Simulation summary

TiCl3 adsorbed on C54-TiSi2(111) with Si termination by rev-vdW-DF2 (remark: this method missed its lab check) => adsorption energy (negative if bound) -1.95 eV, formation energy (against Ti(s), HCl(g) and H2(g)) -4.63 eV
H2 on Si/Mo(321) at an Si precoverage of 16.2 atoms/nm², cell cross-section 1.11 nm^2 by r2SCAN+rVV10//rev-vdW-DF2 (remark: the same calculation in rev-vdW-DF2 missed its lab check on clean surfaces) => adsorption energy (negative if bound) -0.07 eV
HCl adsorbed on the O-precovered (10.4 nm⁻²), Ni/Si-terminated NiSi(111) surface, cell cross-section 1.16 nm^2 by rev-vdW-DF2 (remark: this method missed its lab check on clean surfaces; the surface itself rearranges; the layer rearranges into a lower form than its reference; the layer has a lower arrangement that the search missed; the search may have missed a lower arrangement of the layer; may include a further rebuilding of the surface) => adsorption energy (negative if bound) -0.32 eV
Cr(CO)6 adsorbed on hydroxylated α-quartz SiO2(0001) with 9.7 geminal OH groups per nm², molecularly adsorbed at 0.70 per nm² by ωB97M-V//r2SCAN+rVV10 (remark: the same calculation in r2SCAN+rVV10 missed its lab check) => adsorption energy (negative if bound) -0.58 eV
TiF4 on fluorinated alpha-Al2O3(0001) with 15.3 bridge-bonded F per nm², molecularly adsorbed at 0.73 per nm² by HSE06-D3//r2SCAN+rVV10 (remark: not checked against measurements) => adsorption energy (negative if bound) -0.33 eV
N2 adsorbed on fluorinated β-Ga2O3(010) with 2.9 terminal and 8.7 bridging F per nm², molecularly adsorbed at 0.73 per nm² by r2SCAN+rVV10 in VASP (remark: not checked against measurements; the surface is metastable, as it has a lower form) => adsorption energy (negative if bound) -0.43 eV
acetylacetone (enol) adsorbed on Si(111), with one CH3 on each top Si atom, coverage 0.87 per nm², intact by rev-vdW-DF2//r2SCAN+rVV10 (remark: not checked against measurements) => adsorption energy (negative if bound) -0.38 eV
ZrCl4 adsorbed on hydroxylated monoclinic HfO2(001), with 7.6 bridging OH per nm², coverage 0.95 per nm², intact by HSE06-D3//r2SCAN+rVV10 (remark: not checked against measurements) => adsorption energy (negative if bound) -3.10 eV
NEt3 adsorbed on hydroxylated anatase TiO2(001), with 4.7 terminal OH per nm², coverage 0.78 per nm², intact by RPBE-D3//r2SCAN+rVV10 (remark: not checked against measurements; the real surface's reconstruction is left out; at best metastable, as a reacted form is lower in r2SCAN+rVV10) => adsorption energy (negative if bound) -0.92 eV
Al(C2H5)3 adsorbed on the Al/Ni-terminated NiAl(110) surface by optB88-vdW//rev-vdW-DF2 (remark: the same calculation in rev-vdW-DF2 missed its lab check) => adsorption energy (negative if bound) -1.25 eV, formation energy (against Al(s), CH4(g) and H2(g)) 2.95 eV
hexafluoroacetylacetone (enol) adsorbed on β-Si3N4(0001) with 6.0 F and 6.0 NH per nm², molecularly adsorbed at 0.67 per nm² by r2SCAN+rVV10 (remark: not checked against measurements) => adsorption energy (negative if bound) -0.64 eV
aniline adsorbed on bare TiN(100), molecularly adsorbed at 0.86 per nm² by vdW-DF2 (remark: the same calculation in r2SCAN+rVV10 missed its lab check) => adsorption energy (negative if bound) -1.00 eV